Simulation summary

When an O atom (in C12H15HfO; bonded to H and Hf; accepting 2 H bonds from O) of the adsorbed product of the step O-Hf(MeCp)2(OMe)* + H2O + H2O → O-Hf(MeCp)2(OH)* + MeOH + H2O (earlier: Hf(MeCp)2Me(OMe) binds at O-H and loses Me as CH4) on α-cristobalite SiO2(101) with 4.9 single silanols per nm² (coverage 0.61 per nm²) is calculated with HSE06 ΔSCF on r2SCAN+rVV10 geometries (remark: its lab check passed, but had no case like this; the product may have lower forms), the O 1s binding energy (referenced to the vacuum level of the adsorbate-free surface, calibrated to one measured line) is 537.42 eV and the XPS chemical shift of O 1s from the substrate component is -0.54 eV.